Computed values

crystal	case	method	remark	ΔE_B(B 1s) relative to the perfect crystal [eV]	B 1s initial-state CLS vs. defect-free bulk [eV]	final-state relaxation contribution to the B 1s BE shift from the perfect-lattice value [eV]
c-BN	(C_N + Mg_B) complex, charge 0, atom: B with 1 C at 1.55 Å and 3 N at 1.56 to 1.60 Å, 1.5 Å from the defect	r2SCAN ΔSCF	such values missed their lab check, which had only other elements	-0.46	-0.22	-0.24